Computed values

Calculations on Mn₉Au₃₁ (P4/m) with r²SCAN yield an electronic density of states at the Fermi level N(EF) of 0.31 per eV per atom. With r2SCAN+rVV10 shifted to the HSE06 gap, we obtain for LuPS₄ (P1̄) an absorption threshold for vertical transitions at α = 1 μm⁻¹ of 3.43 eV, a calculated absorption onset energy minus bandgap of 0.38 eV, an absorption threshold for vertical transitions at α = 10 μm⁻¹ of 4.22 eV, a direct absorption coefficient at 589 nm of 0.00 per μm and an ideal solar conversion efficiency of a 0.5 micron thick PV cell without phonon-assisted absorption of 1.9 %. With r2SCAN+U, we obtain for NaAgMoCl₆ (P3̄1c) a volume per atom of 24.4 Å³/atom. With r2SCAN+rVV10, we obtain for La₂BiTe (R3̄m) a modulus of rigidity (G) of 30.3 GPa, a Young's modulus of 77.0 GPa, a Poisson ratio (ν) of 0.27, a ρ of 7.27 g/cm3, a bulk modulus −V(∂P/∂V) of 56.6 GPa and a universal anisotropy index A^U of 2.5.